First-principles data

CoSi2 [Fm-3m], off-center Hf on Co's site / r2SCAN + defect scattering theory (remark: not checked against measurements; may not be converged with the cell's size) / specific residual resistivity (dilute limit) 20.3 μΩ cm per at.%
reaction FeBr2(CO)2(g) → FeBr2(CO)(g) + CO(g) / B2GP-PLYP-D3(BJ)//ωB97X-D3(BJ) (remark: not checked against measurements) / bond dissociation energy (BDE) at 0 K 0.56 eV
tetragonal (P42/nmc) ZrO2 with Si on 3.12% of the cation sites and uncompensated vacancies on 3.12% of the O sites, stress-free, one quasi-random Zr31SiO62 cell / r2SCAN+rVV10 (remark: not checked against measurements) / ⟨ε∞⟩ 5.46
a-HfSiO4, one Ne atom, most stable site in a single supercell, center 3.07 Å from the nearest unperturbed host atom, shortest guest–host distance d(Ne–O) = 3.09 Å / r2SCAN+rVV10 (remark: not checked against measurements; a learned potential made the glass) / energy of solution from the gas phase (negative if energetically favourable) -0.17 eV / vibrational zero-point contribution to the solution energy E_sol 0.01 eV
rutile GeO2 [P42/mnm], N on O's site, neutral, 1 unpaired electron, 1e20 defects/cm³, averaged over directions / PBEsol (partly with r2SCAN force constants) + T-matrix and Boltzmann transport (remark: the same calculation in r2SCAN missed its lab check; leaves out scattering by the defect's spin or reorientation) / reduction in lattice thermal conductivity at 300 K 3.4 % / additional thermal resistivity at 300 K 0.79 m K/kW
single Ru adatom on O-covered Cu(111) (θ_O = 0.25 ML) / r2SCAN+rVV10 (remark: the adatom is metastable, as it's lower once it enters or rearranges the surface; the added element's arrangement is assumed) / shortest adatom–O bond length at the global-minimum site 1.81 angstrom / had at the global-minimum site (zero at the clean surface's outermost atom) 0.73 angstrom / Bader charge at the most stable site 1.41 e / adatom spin moment magnitude (Hirshfeld) at the preferred adsorption site 1.05 Bohr magnetons
clean ruthenium (0001) versus OH-terminated amorphous SiO2 (4.1 OH/nm²), initial uptake of (1,3-cyclohexadiene)(p-cymene)ruthenium after the inhibitor aniline (100 Pa; a full layer wherever it stays), precursor partial pressure 10 Pa / transition-state theory on rev-vdW-DF2//r2SCAN+rVV10 (no better than guessing on published processes) (remark: this method missed its lab check on sticking probabilities; first steps on ideal surfaces, not a film's selectivity; one patch of a glass that a learned potential made; the limits are for a further step that takes 1 s or no time; the slab has a lower form; this approach missed its lab check on selectivity; uptake on Ru(0001) may be too high; uptake on SiO2 may be too low) / lower limit of the common logarithm of the Ru(0001)-to-SiO2 uptake-rate ratio at 150 °C -0.8 / lower limit of the common logarithm of the Ru(0001)-to-SiO2 uptake-rate ratio at 250 °C -0.6 / lower limit of the common logarithm of the Ru(0001)-to-SiO2 uptake-rate ratio at 350 °C -0.4 / upper limit of log10(R_Ru(0001)/R_SiO2) for uptake at 150 °C 5.9 / upper limit of log10(R_Ru(0001)/R_SiO2) for uptake at 250 °C 7.4 / upper limit of log10(R_Ru(0001)/R_SiO2) for uptake at 350 °C 7.6
Rh substitutional at the Mo site of freestanding single-layer 2H-MoSe2 / HSE06 hybrid DFT (remark: the defect holds the carrier little better than the perfect sheet does; such values missed their lab check) / (−1/−2) level relative to the valence band maximum 2.38 eV / (−1/−2) level's depth below the conduction band minimum -0.40 eV / ε(-1/-2) vs. vacuum -3.35 eV